Simulation summary

[r2SCAN+rVV10] ilmenite-type AgNbO3, stress-free, space group R-3 (remark: not checked against measurements; the ilmenite-type cell's phonons weren't tested): mean Ag–X distance (X = bonded atom) = 2.448 angstrom, Ag effective coordination number = 5.7, mean Nb–X distance (X = bonded atom) = 1.971 angstrom, Nb effective coordination number = 5.4